Compound  Symmetry  Theory  Calculated bandgap [eV]
K5 Na1 S3  I-4m2  HSEsol  3.26
Na2LiPS4  I-42m  HSE06  3.48
ordered Cs0.75Rb0.25NiO2  Cm  r²SCAN  0.71
Cl3 Na1 O2 Tl2  Pmmn  HSE06  0.76